Simulation summary

crystal & space group & functional & remark & highest spin magnetic moment among all atomic sites [Bohr magnetons] \\
\hline
Mn15N16Ru & #229 & HSEsol & not the ground state & 3.762 \\